Calculated properties

BiNi2O4 [Fd-3m, #227] | r²SCAN (remark: the magnetic order is undecided) | magnetic moment: 0.4 μB per atom
Ni4Zn3Si [P4/mmm, #123] | r²SCAN | magnetic moment: 0.0 μB per atom
Hf3Se2 [P63/mmc] | vdW-DF-cx | magnetic moment: 0.0 μB per atom
CaBi2Te4 [R-3m, #166] | HSE06+D3 | magnetic moment: 0.0 μB per atom
La2MoO6 [I-42m, #121] | HSE06 | magnetic moment: 0.0 μB per atom
rhodium ditelluride [Pa-3, #205] | r²SCAN | magnetic moment: 0.0 μB per atom
Sr2Cu2ZrSe5 [C2/m] | r²SCAN+rVV10 | magnetic moment: 0.0 μB per atom
RbGeH [P21/m, #11] | r²SCAN | magnetic moment: 0.0 μB per atom